An O atom (neighbours Ga at 1.93 Å (which has 3 O), In at 2.15 Å (6 O), In at 2.22 Å (5 O); 2.9 Å from the defect) at an O vacancy holding one H (charge 0; as H on metal; the missing O was bonded to 1 In, 2 Ga and 1 Zn; nearest metals Ga at 1.8 Å, In at 1.9 Å, Zn at 2.6 Å, Ga at 2.6 Å and In at 3.6 Å) in amorphous In-Ga-Zn oxide (In:Ga:Zn = 1:2:1) was studied in DFT-r2SCAN (remark: not checked against measurements; a learned potential made the glass; this form is never the stable one in HSE06), where its isotropic ¹⁷O hyperfine constant a_iso equals -59.9 MHz, its principal ¹⁷O HFCC (smallest in magnitude) equals -45.8 MHz, its intermediate-magnitude principal value of the ¹⁷O hyperfine tensor equals -46.1 MHz and its largest-magnitude principal value of the ¹⁷O hyperfine tensor equals -87.7 MHz. W on Hf's site next to Y on Hf's site in monoclinic HfO2 [P21/c] (charge 0, spin 1/2, about C1 symmetry, nucleus: Hf with 7 O at 2.04 to 2.33 Å, 3.42 Å from the atom with the most spin) was studied in DD-PBE0 on HSE06 geometries, where its net spin within the atom's Voronoi cell equals 0.008 electrons.